First-principles data

crystal  symmetry  theory  result  measured
Mg3Ta5Au4  P4/mmm  PBEsol  density 13.93 g/cm³; energy above competing phases 41 meV/atom; states at Fermi level 0.64 per eV per atom  -
AlBeO4Ti  Pnma  r²SCAN+U  density 3.86 g/cm³; energy above competing phases -6 meV/atom  -
ordered Ba0.5Ca0.5Si2  I-4m2  r²SCAN  density 3.47 g/cm³; energy above competing phases 77 meV/atom; cohesive energy 4.17 eV/atom; states at Fermi level 0.29 per eV per atom  -
MgCdBiSb3  P1  r²SCAN+rVV10  density 6.27 g/cm³; cohesive energy 2.45 eV/atom  -
CLiY3  Pm-3m  r²SCAN  density 3.83 g/cm³; energy above competing phases 106 meV/atom; cohesive energy 4.46 eV/atom; states at Fermi level 0.57 per eV per atom  -
Rh2S  Fm-3m  r²SCAN  density 9.18 g/cm³; energy above competing phases 215 meV/atom; cohesive energy 4.77 eV/atom; states at Fermi level 0.90 per eV per atom  -
rhenium monosilicide  P-6m2  r²SCAN  density 12.53 g/cm³; energy above competing phases 142 meV/atom; cohesive energy 6.31 eV/atom; states at Fermi level 0.25 per eV per atom  ReSi (P213): density 13.04 g/cm³ (X-ray)
FeO6Ra2W  I4/mmm  r²SCAN+U  density 9.17 g/cm³; energy above competing phases -18 meV/atom  -
AlB8Cr8Si3  Immm  PBEsol  density 5.77 g/cm³; energy above competing phases 19 meV/atom; states at Fermi level 0.31 per eV per atom  -
Ca2PbTi2Ta2O12  P1  r²SCAN  density 6.58 g/cm³; energy above competing phases 48 meV/atom; cohesive energy 6.58 eV/atom  -
Li3Rh  Fm-3m  r²SCAN  density 3.85 g/cm³; energy above competing phases 112 meV/atom; cohesive energy 2.55 eV/atom; states at Fermi level 0.219 per eV per atom  -
Cu4Zn  I4/m  r²SCAN  density 8.98 g/cm³; energy above competing phases 3 meV/atom; cohesive energy 3.47 eV/atom; states at Fermi level 0.27 per eV per atom  -
Ca2Na  P-3m1  r²SCAN  density 1.35 g/cm³; energy above competing phases 44 meV/atom; cohesive energy 1.70 eV/atom; states at Fermi level 0.71 per eV per atom  -
ordered NbI2.5Br0.5  Pmmn  r²SCAN+rVV10  density 5.32 g/cm³; energy above competing phases 35 meV/atom; cohesive energy 3.46 eV/atom  -
Mo4ReTa3  P4/mmm  r²SCAN  density 14.19 g/cm³; energy above competing phases -8 meV/atom; cohesive energy 6.97 eV/atom; states at Fermi level 0.35 per eV per atom  -
Mg7Si2Bi2  R-3m  r²SCAN  density 4.02 g/cm³; energy above competing phases 9 meV/atom; cohesive energy 2.60 eV/atom  -
ORa3Sn  Pm-3m  r²SCAN+rVV10  density 7.60 g/cm³; energy above competing phases -45 meV/atom; cohesive energy 3.71 eV/atom; states at Fermi level 0.02 per eV per atom  -
ordered Ba0.5Ca0.5ZnO2  Cm  r²SCAN  density 5.54 g/cm³; cohesive energy 4.57 eV/atom  -
CsSe2V  C2/c  r²SCAN  density 4.31 g/cm³; energy above competing phases 55 meV/atom; cohesive energy 3.79 eV/atom  -
Mo4N3Ta  P-6m2  r²SCAN  density 10.75 g/cm³; energy above competing phases 33 meV/atom; cohesive energy 6.19 eV/atom; states at Fermi level 0.59 per eV per atom  -
Au6BaO4  Fm-3m  r²SCAN  density 6.63 g/cm³; energy above competing phases 320 meV/atom; cohesive energy 3.50 eV/atom  -
AlSi2As  R3m  r²SCAN  density 3.05 g/cm³; cohesive energy 4.23 eV/atom; states at Fermi level 0.063 per eV per atom  -
BaInO6WY  R3m  r²SCAN  density 7.03 g/cm³; energy above competing phases 122 meV/atom; cohesive energy 6.09 eV/atom  -
BaTeF6  P21  r²SCAN+rVV10  density 5.26 g/cm³; cohesive energy 4.31 eV/atom  -